Formula	Space group	Theory	Result
AlSb₃Se₆	P2₁/m, #11	r²SCAN+rVV10	mean Bader charge (Al) 2.15 e; mean Bader charge (Sb) 1.00 e; mean Bader charge (Se) -0.86 e
SrLa2In6	P6/mmm	DFT (r2SCAN)	mean Bader charge (Sr) 1.31 e; mean Bader charge (La) 1.27 e; mean Bader charge (In) -0.64 e
CrLiFr₂Cl₆	P-3m1, #164	r²SCAN+U+rVV10	mean Bader charge (Fr) 0.89 e; mean Bader charge (Li) 0.90 e; mean Bader charge (Cr) 1.66 e; mean Bader charge (Cl) -0.72 e
PaPtK₂O₆	Fm-3m, #225	DFT (r2SCAN)	mean Bader charge (K) 0.85 e; mean Bader charge (Pt) 1.88 e; mean Bader charge (Pa) 2.91 e; mean Bader charge (O) -1.08 e
C₅H₁₀N₂O₇P₂	P-1, #2	r²SCAN+rVV10	mean Bader charge (C) 0.33 e; mean Bader charge (H) 0.40 e; mean Bader charge (P) 3.62 e; mean Bader charge (O) -1.45 e; mean Bader charge (N) -1.35 e
Bi₂Rh₃La₂	I2₁3, #199	DFT (r2SCAN)	mean Bader charge (La) 1.50 e; mean Bader charge (Rh) -0.79 e; mean Bader charge (Bi) -0.30 e
SnAuV₆	Amm2, #38	DFT (r2SCAN)	mean Bader charge (V) 0.49 e; mean Bader charge (Au) -1.75 e; mean Bader charge (Sn) -1.16 e
AuCu₂Sc	I4/mmm, #139	DFT (r2SCAN)	mean Bader charge (Sc) 1.62 e; mean Bader charge (Cu) -0.24 e; mean Bader charge (Au) -1.14 e